First-principles data

When the (001) surface plane of rhodium metal (Rh) (23.0 Å film) is calculated with LDA (remark: doubtful: it includes the strain energy of another functional's geometry), the specific surface energy is 3.03 J m-2.
When the β-gold monoselenide(010) surface (7.5 Å film) is calculated with GGA-PBEsol, the specific surface energy is 0.86 J m-2.
We ran GGA-PBEsol on a neutral N vacancy (next to 6 Hf) in Hf2Zr2CN3 (space group P-6m2) (32-atom cell) and found that its density of states within about 0.4 eV of the Fermi energy is 0.287 states/eV per atom.
When the (100) surface plane of bismuth arsenide (BiAs) (space group C2/m, no. 12) (3.6 Å film) is calculated with GGA-PBE (remark: doubtful), the density of states within about 0.2 eV of the Fermi energy is 0.086 states/eV per atom.
When a two-dimensional crystal of ordered Sn$_{0.75}$Ge$_{0.25}$S$_{2}$ (space group P2/m, no. 10) (1 layer) is calculated with r2SCAN+D3(BJ), the electron affinity χ is 5.40 eV.
We ran GGA-PBEsol on lanthanum tantalate (LaTaO$_{4}$) (space group I$\bar{4}$m2, no. 119) and found that its unit-cell parameter a is 4.017 Å, its c lattice constant is 11.90 Å, its volumetric mass density is 6.638 g cm⁻³, its mean nearest-neighbor separation is 2.033 Å and its shortest interatomic distance d$_{min}$ is 1.969 Å.
When diiron silicide (Fe$_{2}$Si) (space group P$\bar{3}$m1, no. 164) is calculated with GGA-PBE, the magnetization M is 0.67 μB/atom.
We ran RPBE on the CSi$_{3}$(11$\bar{2}$0) surface (space group P3m1, no. 156) (3.4 Å film) and found that its electron affinity χ is 4.36 eV.
When a (001)-oriented film of niobium monocarbide (NbC) (about 11 Å thick, with Hf for the outermost Nb) is calculated with GGA-PBEsol, the density of states within about 0.2 eV of the Fermi energy is 0.317 states/eV per atom.
We ran PBE+D3(BJ) on In$_{2}$Ga$_{4}$As$_{5}$Sb (space group P3m1, no. 156) and found that its calculated HOMO-LUMO gap is 0.055 eV.
When Al substituting for Pb in PbCdTe2 (space group R-3m) (25% Al) is calculated with GGA-PBEsol, the unit-cell parameter a is 4.358 Å, the c lattice constant is 21.02 Å, the mean dopant-site bond length (CN = 6) is 2.946 Å and the atomic volume change ΔΩ/Ω$_{0}$ is -3.469 %.
When CdHgSTe (space group R3m, no. 160) is calculated with Stillinger-Weber (force field), the lowest zone-centre optic mode frequency (negative when imaginary) is 55.76 cm^-1.
We ran WC on the (11-20) surface of NaYF4 (space group R-3m) (3.8 Å film) (remark: doubtful: it includes the strain energy of another functional's geometry) and found that its specific surface energy is 0.37 J m-2.
We ran GGA-PBEsol on the C14 Mg$_{2}$Y(10$\bar{1}$0) surface (10.4 Å film) and found that its E$_{vac}$ − E$_{F}$ is 3.42 eV.
When the CuPt-ordered Ga$_{0.5}$Al$_{0.5}$As(11$\bar{2}$0) surface (space group R3m, no. 160) (8.1 Å film) is calculated with PET-OMat-S (machine-learned potential), the specific surface energy is 0.63 J m-2.
When yttrium hexaboride (YB$_{6}$) (space group Pm$\bar{3}$m, no. 221) is calculated with optB88-vdW, the density of states within about 0.2 eV of the Fermi energy is 0.123 states/eV per atom.